First-principles data

compound, case, method, ionization energy [eV]
zinc-blende cadmium(II) oxide(110) surface, 10.8-Å-thick slab, HSE, 6.62